rSCAN gives BaPO3 (P21/c, monoclinic) (+3% strain applied along the [100] axis) a directionally averaged hole effective mass (harmonic mean) of 3.146 m0.
DFT (PBE) predicts that LiAgTaNbO6 (R3, rhombohedral) (+1% strain applied along the [1-100] axis) (remark: doubtful) has a directionally averaged hole effective mass (harmonic mean) of 1.863 m0.
rev-vdW-DF2 predicts that ordered GeS0.25Se0.5Te0.25 (Pm, monoclinic) has a directionally averaged hole effective mass (harmonic mean) of 0.313 m0.
DFT (PBE) gives Li2TiWO6 (Pmm2, orthorhombic) (remark: doubtful) a directionally averaged hole effective mass (harmonic mean) of 1.633 m0.
PBE+D3(BJ) predicts that SrC2N2Se2 (C2/c, monoclinic) (-2.4% strain applied along the [001] axis) (remark: doubtful) has a directionally averaged hole effective mass (harmonic mean) of 2.132 m0.
DFT (PBE) predicts that Sb2FeGaO6 (R3, rhombohedral) (biaxially strained by -3% in the (0001) plane) (remark: doubtful: the k-points may have missed a band edge, or a crossing of bands) has a directionally averaged hole effective mass (harmonic mean) of 1.855 m0.
rev-vdW-DF2 gives ZnGeO2 (P4/nmm, tetragonal) (lattice parameters set to SnGeO2 values) a directionally averaged hole effective mass (harmonic mean) of 1.012 m0.
GLLB-SC gives CaSrTi2O6 (P4/mmm) (at 6 GPa) (remark: doubtful) a directionally averaged hole effective mass (harmonic mean) of 1.468 m0.
DFT (PBE) gives HfSnSi2O8 (I-4m2, tetragonal) a directionally averaged hole effective mass (harmonic mean) of 2.349 m0, a VRH shear modulus G of 94.21 GPa, a Young's modulus (Voigt–Reuss–Hill average) of 244.0 GPa, an elastic constant C11 of 362.4 GPa and an elastic constant C12 of 52.81 GPa.
DFT (PBE) predicts that ordered LiTa0.5Nb0.5O3 (C2, monoclinic) (biaxially strained by -3% in the (001) plane) has a directionally averaged hole effective mass (harmonic mean) of 1.512 m0, a strain energy per atom of 18.71 meV atom⁻¹ and a direction-averaged in-plane stress σip (positive for tension) of -8.049 GPa.
DFT-LDA gives Na3AlP2 (C2/c, monoclinic) (biaxially strained by -1.5% in the (001) plane) a directionally averaged hole effective mass (harmonic mean) of 1.326 m0.
DFT-LDA predicts that InGaSSe (P-6m2) has a directionally averaged hole effective mass (harmonic mean) of 0.369 m0.